Calculated properties

gas-phase dissociative ionization e⁻ + SiMe3(NiPr2) → SiMe2(NiPr2) + CH3⁺ + 2 e⁻ | B2GP-PLYP-D3(BJ)//ωB97X-D3(BJ) (remark: not checked against measurements) | thermochemical threshold energy at 0 K 13.53 eV
dissociative electron capture by gaseous SiOI2 to give SiOI⁻ and atomic iodine | ωB97M-V//ωB97X-D3(BJ) (remark: not checked against measurements) | thermochemical threshold energy at 0 K -0.81 eV
formation of the SnH2(NCO)⁺/H⁻ ion pair in electron collisions with free SnH3(NCO) molecules | PBE0-D3(BJ)//ωB97X-D3(BJ) (remark: not checked against measurements) | thermochemical threshold energy at 0 K 10.23 eV
gas-phase ion-pair formation e⁻ + SiH2(tBu) → SiH(tBu)⁺ + H⁻ + e⁻ | B2GP-PLYP-D3(BJ)//ωB97X-D3(BJ) (remark: not checked against measurements) | thermochemical threshold energy at 0 K 10.09 eV